Within r²SCAN, the hafnium zirconium oxide HfZrO2 (P-6) is found to have a volume of 12.7 Å³ per atom.
the lutetium osmium aluminum carbide LuOs2AlC (Cmcm) was studied in r²SCAN, where its volume equals 15.4 Å³ per atom.